Computed values

We ran rev-vdW-DF2 on C2 adsorbed on (110)-oriented, Al/Co-terminated CoAl after prior adsorption of 3.3 I atoms per nm² (0.91 nm² cell) and found that its shortest adsorbate-to-substrate C–Al bond distance is 1.95 Å, its shortest adsorbate-to-substrate C–Co bond distance is 2.09 Å and its C–C bond length in the adsorbate is 1.31 Å.

When cyclo[CH₂CH₂CH₂CHCH] on the Al-terminated (110) surface of D0₂₃ ZrAl₃ is calculated with rev-vdW-DF2, the shortest adsorbate-to-substrate C–Al bond distance is 2.00 Å and the max. C-C bond length (adsorbate) is 1.57 Å.

When CNH2 adsorbed on Al-terminated Ni2Al3(10-11) is calculated with rev-vdW-DF2, the shortest adsorbate-to-substrate C–Al bond distance is 2.02 Å, the shortest adsorbate-to-substrate N–Al bond distance is 2.05 Å, the d(C–N) in the adsorbate is 1.52 Å and the d(N–H) in the adsorbate is 1.03 Å.

We ran rev-vdW-DF2 on CH3CHCH3 adsorbed on Al-terminated NiAl(100) and found that its shortest adsorbate-to-substrate C–Al bond distance is 2.04 Å and its C–C bond length in the adsorbate is 1.53 Å.

We ran rev-vdW-DF2 on CH₃CO on the (001) face of Al/Cu-terminated η2-CuAl in the b < c < a setting and found that its shortest adsorbate-to-substrate C–Al bond distance is 2.04 Å, its shortest adsorbate-to-substrate O–Al bond distance is 1.88 Å, its length of the longest C-H bond within the adsorbed species is 1.11 Å, its C–C bond length in the adsorbate is 1.50 Å and its d(C–O) in the adsorbate is 1.29 Å.